First-principles data

PdGeS2Se in C2/m, (010)-plane biaxial strain: -0.75%
functional: PBEsol+DMFT
largest paramagnetic-state d-shell local moment at long times: 0.000 μB
maximum instantaneous local moment of a d shell: 0.813 μB

MgMnRu2 in R-3m, (0001) plane strained biaxially by +3%, remaining dimensions unchanged
functional: PBEsol+DMFT
largest paramagnetic-state d-shell local moment at long times: 2.962 μB
maximum instantaneous local moment of a d shell: 3.284 μB

Mn3Si2Te6 in P-31c, at 3 GPa
functional: PBEsol+DMFT
remark: not the ground state
largest paramagnetic-state d-shell local moment at long times: 3.628 μB
maximum instantaneous local moment of a d shell: 3.757 μB

CoRu in P-3m1
functional: PBEsol+DMFT
largest paramagnetic-state d-shell local moment at long times: 1.041 μB
maximum instantaneous local moment of a d shell: 1.697 μB
mass enhancement m*/m: 2.363